[optB88-vdW//rev-vdW-DF2] loss of one Cl atom from adsorbed SiBr₂Cl₂ to the surface, forming SiBr₂Cl* and Cl*, on Si-terminated TaSi₂(101̄2) (remark: not checked against measurements): ΔE_rxn (species adsorbed separately) = -1.08 eV
[ωB97X-D3(BJ)] the product complex of the gas-phase abstraction MoOF4 + SiH3 → MoOF3 + SiH3F, doublet: S − ΣS(free reactants) at 298 K, 1 bar = -121.3 J/(mol K), sum of Hirshfeld charges on the atoms of the first reactant = -0.29 e, spin density summed over the first reactant's atoms = 1.00